Within PET-OMAD-S (machine-learned potential), Hg2 Se1 Te1 [Pmm2, #25] is found to have a volume of 32 Å³ per atom.

Within DFT-HSE06, delafossite YCuO₂ [R3̄m, #166] (sheared by +3% between the [112̄0] and [11̄00] axes) is found to have a computed smallest direct gap of 4.050 eV.

Within AM05, Al1 As1 Ga1 N1 [R3m, #160] is found to have a computed band gap of 0.0 eV.

Mg2 O8 P2 Sr1 [R3̄, #148] was studied in DFT-PBEsol, where its static dielectric constant equals 13.

Nb1 Sb1 Ti1 [I4mm, #107] was studied in DFT-r2SCAN, where its volume equals 19 Å³ per atom.

Mo3 Rh1 [P6₃/mmc, #194] (fixed Ru₃Rh cell) was studied in AM05, where its density of states within about 0.2 eV of the Fermi level equals 1.180 states/eV per atom.

Within r²SCAN+D3(BJ), Br1 Cl3 Sb4 Se4 [P3m1, #156] (-3.6% strain applied along the [11̄00] axis) is found to have a volume of 28 Å³ per atom.

Within DFT (LDA), Al2 In2 N1 Sb3 [Pmm2, #25] is found to have a volume of 25 Å³ per atom.